compound, symmetry, case, theory, remark, result
GaMn₃, Pm3̄n, under uniaxial strain of +1% in the [111] direction, PET-OMat-S (machine-learned potential), -, strain energy 0.826 meV atom⁻¹; uniaxial tensile stress (negative in compression) 2.283 GPa
RhCo7, C2/m, +1% uniaxial strain along [001], PET-OMat-S (machine-learned potential), -, strain energy 0.757 meV atom⁻¹; uniaxial tensile stress (negative in compression) 2.198 GPa
Al₃InZn₂O₈, Cm, under uniaxial strain of +1% in the [100] direction, MACE-MPA-0 (machine-learned potential), -, strain energy 0.814 meV atom⁻¹; uniaxial tensile stress (negative in compression) 2.421 GPa
AgLiGeS₃, P2₁, "(001) biaxial strain, ε = -1%", revPBE+D3(BJ), -, strain energy 0.631 meV atom⁻¹; mean in-plane stress σ_∥ (positive = tensile) -0.494 GPa
Hf₂BiKO₆, Pmm2, under uniaxial strain of +1.5% in the [100] direction, DFT-PBEsol, -, strain energy 2.047 meV atom⁻¹; uniaxial tensile stress (negative in compression) 3.347 GPa
Co₇Ge₂Si₂, P3m1, "+2% biaxial strain parallel to (101̄0), zero out-of-plane strain", PET-OMat-S (machine-learned potential), -, strain energy 10.31 meV atom⁻¹; mean in-plane stress σ_∥ (positive = tensile) 6.589 GPa
Sn₂Si₆C₇Ge, P3m1, "(0001) biaxial strain, ε = +0.8%", PET-MAD-S 1.6 (machine-learned potential), -, strain energy 1.940 meV atom⁻¹; mean in-plane stress σ_∥ (positive = tensile) 3.014 GPa
TlInClBr, P4mm, -1% uniaxial strain along [001], DFT (LDA), -, strain energy 0.313 meV atom⁻¹; uniaxial tensile stress (negative in compression) -0.316 GPa
Al₄NiPt₃, R3, under uniaxial strain of +1.5% in the [112̄0] direction, PET-OMat-S (machine-learned potential), -, strain energy 1.996 meV atom⁻¹; uniaxial tensile stress (negative in compression) 2.948 GPa
Mo₂S₂SeTe, P3m1, "uniaxial [112̄0] strain of +2%, laterally clamped", PBE+D3(BJ), -, strain energy 4.181 meV atom⁻¹; uniaxial tensile stress (negative in compression) 3.616 GPa
NbZrHf₂O₈, Amm2, [001]–[010] shear strain: +1.5%, DFT-PBEsol, -, strain energy 0.228 meV atom⁻¹; τ_shear 0.389 GPa
CsSnIBr2, P4/mmm, -1% uniaxial strain along [110], DFT-PBE, -, strain energy 0.289 meV atom⁻¹; uniaxial tensile stress (negative in compression) -0.202 GPa
In2GaAlN4, Pm, "+2% uniaxial strain along [001], other dimensions held", PET-MAD-S 1.6 (machine-learned potential), -, strain energy 4.397 meV atom⁻¹; uniaxial tensile stress (negative in compression) 5.233 GPa
AlPtMo₆, Pm3̄, "uniaxial [111] strain of +2.25%, laterally clamped", EAM (force field), -, strain energy 8.818 meV atom⁻¹; uniaxial tensile stress (negative in compression) 7.688 GPa
SnSi₂Ge₃, P3m1, under uniaxial strain of -2% in the [0001] direction, SevenNet-l3i5 (machine-learned potential), -, strain energy 2.642 meV atom⁻¹; uniaxial tensile stress (negative in compression) -1.754 GPa
chalcopyrite cadmium silicon arsenide, -, "(001) biaxial strain, ε = +4.5%", PET-OMat-S+D3(BJ) (machine-learned potential), -, strain energy 19.92 meV atom⁻¹; mean in-plane stress σ_∥ (positive = tensile) 2.772 GPa
Al2Cu, P-3m1, +1% biaxial strain in the (0001) plane, DFT (LDA), doubtful, strain energy 1.701 meV atom⁻¹
orthorhombic BTO, -, "(001) biaxial strain, ε = -2.4%", DFT-PBE, -, strain energy 15.68 meV atom⁻¹; mean in-plane stress σ_∥ (positive = tensile) -8.098 GPa
aluminum thiophosphate, I222, "(001) biaxial strain, ε = +1.6%", DFT (LDA), -, strain energy 2.256 meV atom⁻¹; mean in-plane stress σ_∥ (positive = tensile) 1.001 GPa
Al₅Ag₃, P4/mmm, "+3% biaxial strain parallel to (001), zero out-of-plane strain", EAM (force field), -, strain energy 17.23 meV atom⁻¹; mean in-plane stress σ_∥ (positive = tensile) 4.753 GPa
Ga₂InP₃, I4̄m2, "+2.25% biaxial strain parallel to (110), zero out-of-plane strain", DFT-PBEsol, -, strain energy 11.12 meV atom⁻¹; mean in-plane stress σ_∥ (positive = tensile) 3.589 GPa
ZnMg₂O₃, I4/mmm, "(001) biaxial strain, ε = +1.6%", rigid-ion Morse (force field), -, strain energy 4.578 meV atom⁻¹; mean in-plane stress σ_∥ (positive = tensile) 4.690 GPa
Co₆HfGe₆, P6/mmm, "+2.4% biaxial strain parallel to (0001), zero out-of-plane strain", DFT-PBEsol, doubtful, strain energy 17.84 meV atom⁻¹
Bi₄Te₂Se, R3̄m, under uniaxial strain of +1.6% in the [11̄00] direction, PBE+D3(BJ), -, strain energy 1.281 meV atom⁻¹; uniaxial tensile stress (negative in compression) 0.788 GPa
AgCr₂Te₄, Fd3̄m, "(001) biaxial strain, ε = -0.5%", PET-OMat-S (machine-learned potential), -, strain energy 0.274 meV atom⁻¹; mean in-plane stress σ_∥ (positive = tensile) -0.337 GPa
HfCaO₂F₂, R3m, under uniaxial strain of -0.8% in the [112̄0] direction, DFT (LDA), -, strain energy 0.482 meV atom⁻¹; uniaxial tensile stress (negative in compression) -1.504 GPa
Zn₂Hg₂Cd₃Te₇, R3m, "(0001) biaxial strain, ε = +0.75%", Stillinger-Weber (force field), -, strain energy 0.965 meV atom⁻¹; mean in-plane stress σ_∥ (positive = tensile) 0.633 GPa
Bi₂TeSe, P3m1, under uniaxial strain of -3% in the [11̄00] direction, GFN1-xTB (tight binding), -, strain energy 3.143 meV atom⁻¹; uniaxial tensile stress (negative in compression) -1.147 GPa
ZrHf₃O₈, I4̄2m, "uniaxial [001] strain of -3%, laterally clamped", DFT-PBEsol, -, strain energy 11.92 meV atom⁻¹; uniaxial tensile stress (negative in compression) -11.90 GPa
Ga₄CdZnO₈, F4̄3m, "-4.5% biaxial strain parallel to (001), zero out-of-plane strain", SevenNet-l3i5 (machine-learned potential), -, strain energy 56.30 meV atom⁻¹; mean in-plane stress σ_∥ (positive = tensile) -19.40 GPa
ZrHf₃S₈, C2/m, under uniaxial strain of +0.8% in the [001] direction, PBE+D3(BJ), -, strain energy 0.515 meV atom⁻¹; uniaxial tensile stress (negative in compression) 1.072 GPa
GaSrGeH, P3m1, "+2% biaxial strain parallel to (101̄0), zero out-of-plane strain", PET-OMat-S+D3(BJ) (machine-learned potential), -, strain energy 5.626 meV atom⁻¹; mean in-plane stress σ_∥ (positive = tensile) 2.281 GPa